CuPd3Se6 (R3) / r2SCAN meta-GGA / nearest neighbours (Cu–Se): 2.48 Å / nearest neighbours (Pd–Se): 2.53 Å
MgZrAu2Zn2 (P-3m1) / r2SCAN meta-GGA / permittivity at 633 nm (ε1): 0.55 / permittivity at 633 nm (ε2): 15
Fe3Ir (Pmmn) / r2SCAN meta-GGA / mean Bader charge (Fe): 0.40 e / mean Bader charge (Ir): -1.20 e
La2ScMg5 (I4/mmm) / r2SCAN meta-GGA / magnetic moment: 0.09 μB/atom
As4S5 (P21/m) / r2SCAN + spin-orbit coupling / valence spin splitting: 0.00 meV / valence spin splitting coefficient α: 0.00 eV Å / conduction spin splitting: 0.00 meV / conduction spin splitting coefficient α: 0.00 eV Å
LaNiCu2Al4 (R-3m) / r2SCAN meta-GGA / mean interband ε2 from 800 to 2500 nm: 30
Tl5Ce2F12 (C2/m) / r2SCAN+U / volume: 19.8 Å³/atom
Hf3Ru3GeAs2 (P-62m) / r2SCAN meta-GGA / states at the Fermi level per eV per atom of its element (Hf 5d): 0.57 / states at the Fermi level per eV per atom of its element (Ru 4d): 0.56 / states at the Fermi level per eV per atom of its element (Ge 4s): 0.009 / states at the Fermi level per eV per atom of its element (Ge 4p): 0.21 / states at the Fermi level per eV per atom of its element (As 4s): 0.016 / states at the Fermi level per eV per atom of its element (As 4p): 0.073